Simulation summary

## YSbSe$_{3}$ (space group R3m)
rev-vdW-DF2 results
mean atomic volume: 27.6 Å³ per atom